| formula | symmetry | system | method | remark | E_surf [J m⁻²] |
|---|---|---|---|---|---|
| AgAl4Ni3(110) surface | P4/mmm | 4.1 Å slab | HSE06 | doubtful: it includes the strain energy of another functional's geometry | 1.5 |
| GaI2(100) surface | C2 | 8.2 Å slab | rMS-RPBEl | doubtful: it includes the strain energy of another functional's geometry | 0.0 |